{"compound": "orthorhombic KNbO3", "system": "germanium-on-niobium substitution (Ge(Nb)), site fraction 1/8", "method": "LC-ωPBE", "largest spin moment on one atom [μB]": 0.325}